Computed values

RhPt9In2 [P4/mmm] by r2SCAN → atomic volume 15.8 Å^3/atom
Ga2RhSc [Cmcm, orthorhombic] by r2SCAN → scandium 3d occupation number per atom 1.7, occupied Sc 3d band center relative to the Fermi level -2.05 eV, rhodium 4d occupation number per atom 8.4, occupied Rh 4d band center relative to the Fermi level -2.66 eV, gallium 4s occupation number per atom 1.1, occupied Ga 4s band center relative to the Fermi level -6.91 eV